Computed values

[GGA-PBE] BaRu2P2 (I4/mmm), (101) surface plane, 7.6 Å thick film (remark: doubtful: it includes the strain energy of another functional's geometry): γ_surf = 1.39 J/m^2
[GGA-PBEsol] ordered Hf0.5Zr0.5O2 (I41/a), (110) surface plane, 3.6 Å thick film: mean NN distance = 1.981 Å, extent of the slab's atomic coordinates along the surface normal = 1.919 Å, minimum nearest-neighbour distance = 1.979 Å
[PBE+rVV10L] NbGe2 (P6222), (0001) surface, 9.1 Å film: workfunction = 4.29 eV
[GGA-PBE] WC-type MoC, (11-20) surface plane, 8.7 Å thick film: γ_surf = 3.34 J/m^2
[HSE06@PBE] GaAlPAs (Cm): computed E_gap = 2.00 eV
[r²SCAN] In2AlP3 (P-3m1), (10-10) surface plane, 13.2 Å thick film: workfunction = 4.70 eV
[GGA-PBE] In2GaAlO6 (R3), neutral Ga-on-In antisite (site 1 of 2), 40-atom cell, from the pure elements: E_form = -0.51 eV
[PET-OMAD-S+D3(BJ) (machine-learned potential)] Al5InP6 (Cm): Voigt–Reuss–Hill shear modulus = 39.12 GPa, modulus of elasticity (Hill average) = 101.7 GPa, Poisson's ratio (Hill) = 0.299, empirical Vickers hardness estimate = 5.907 GPa, speed of sound (longitudinal, polycrystalline) = 6.841 km s⁻¹, aggregate shear-wave velocity VS = 3.661 km s⁻¹
[r²SCAN] InGaNAs (R3m), neutral missing In atom, 28-atom supercell (remark: doubtful): DOS within ~0.4 eV of EF = 0.264 states/eV per atom
[GGA-PBEsol] Al2Cu (P-3m1), (11-20) surface, 5.7 Å film: γ_surf = 1.24 J/m^2
[r²SCAN] CaPbB4C4 (I422) (remark: doubtful: it includes the strain energy of another functional's geometry): E_form = -0.07 eV per atom
[PBE+D3] In3Sb3SeTe8 (Cm): average volume per atom = 31.6 Å³/atom